Calculated properties

When the Rh Σ9(221) GB co-doped interstitially with B at position 1, N at position 2 and S at position 3 is calculated with r2SCAN meta-GGA, the grain-boundary free volume is 1.32 Å and the specific resistance γR is 0.823 fΩ m².
When a Σ5(310) grain boundary in Cu with S for its tight atom is calculated with r2SCAN meta-GGA, the grain-boundary free volume is 0.920 Å and the specific resistance γR is 0.794 fΩ m².
When a (11-23) grain boundary in Ru with S in hole 1 and S in hole 2 and its roomy atom taken out and O for its tight atom is calculated with r2SCAN meta-GGA, the grain-boundary free volume is 1.72 Å and the specific resistance γR is 0.962 fΩ m².
We ran r2SCAN meta-GGA on a Σ19(116) boundary in molybdenum with oxygen replacing the host atom at the spacious site and found that its grain-boundary free volume is 0.919 Å and its specific resistance γR is 1.053 fΩ m².
When the Σ11(332) tungsten grain boundary co-doped with boron and nitrogen at interstitial positions 2 and 3 respectively and with phosphorus substituting on its largest-volume host site is calculated with r2SCAN meta-GGA, the grain-boundary free volume is 1.21 Å and the specific resistance γR is 1.731 fΩ m².
We ran r2SCAN meta-GGA on the Ir Σ19(331) GB with a loose-site vacancy and found that its grain-boundary free volume is 0.322 Å and its specific resistance γR is 0.646 fΩ m².
When a (11-21) grain boundary in Ru with its roomy atom taken out and its tight atom taken out is calculated with r2SCAN meta-GGA, the grain-boundary free volume is 0.0559 Å and the specific resistance γR is 0.41 fΩ m².
We ran r2SCAN meta-GGA on the Σ5(310) boundary of copper with its most spacious atomic site left vacant and found that its grain-boundary free volume is 0.916 Å and its specific resistance γR is 0.36 fΩ m².
When a (20-23) grain boundary in Ru with O in hole 1 is calculated with r2SCAN meta-GGA, the grain-boundary free volume is 0.412 Å and the specific resistance γR is 0.741 fΩ m².
We ran r2SCAN meta-GGA on a Σ = 13 (320) copper grain boundary with O in place of the loosely packed Cu atom and a monovacancy in place of the tightly packed one and found that its grain-boundary free volume is 0.638 Å and its specific resistance γR is 0.742 fΩ m².